Calculated properties

We ran r²SCAN molecular dynamics on the recoil ejection of Hf from the surface of amorphous HfO2 with an OH surface density of 6.7 per nm² (kick along the outward normal to the Hf atom, which has 7 Hf-O bonds to the surface and lies 4.27 Å below the highest atom, 1.19 nm² cell at 0 K, one trajectory after a recoil of 27.55 eV, the departing fragment being the kicked atoms with any ligands that hung on them, less any that have broken away) (remark: a learned potential made the glass) and found that its magnetic moment within the departing fragment's atomic spheres (at 10.3 fs) is 0.00 μB, its magnetic moment within the departing fragment's atomic spheres (at 19.3 fs) is 0.00 μB, its magnetic moment within the departing fragment's atomic spheres (at 29.8 fs) is 0.00 μB, its magnetic moment within the departing fragment's atomic spheres (at 40.3 fs) is 0.00 μB, its magnetic moment within the departing fragment's atomic spheres (at 52.3 fs) is 0.00 μB and its magnetic moment within the departing fragment's atomic spheres (at 65.8 fs) is 0.00 μB.